CdZnSn2As4 in I-4, tetragonal; HSE06 with spin–orbit coupling; undoped conductivity over relaxation time (a, 300 K): 0.00018 ×10¹⁸ per Ω m s; undoped conductivity over relaxation time (a, 600 K): 0.038 ×10¹⁸ per Ω m s; undoped conductivity over relaxation time (a, 900 K): 0.28 ×10¹⁸ per Ω m s; undoped conductivity over relaxation time (c, 300 K): 0.00017 ×10¹⁸ per Ω m s; undoped conductivity over relaxation time (c, 600 K): 0.037 ×10¹⁸ per Ω m s; undoped conductivity over relaxation time (c, 900 K): 0.27 ×10¹⁸ per Ω m s
Ba2HfVO6 in I4/mmm, tetragonal; r2SCAN+U; vibrational free energy (50 K): 56 meV/atom; vibrational free energy (100 K): 54 meV/atom; vibrational free energy (200 K): 43 meV/atom; vibrational free energy (298 K): 23 meV/atom; vibrational free energy (600 K): -75 meV/atom; vibrational free energy (1000 K): -261 meV/atom